First-principles data

## [Pd(OH)2(H2O)2] in aqueous solution, square-planar geometry, singlet state
ωB97M-V/SMD//B3LYP-D4 with no outer waters results
WBI of the Pd–O(hydroxide) bond: 0.51
Pd–O(H2O) WBI: 0.22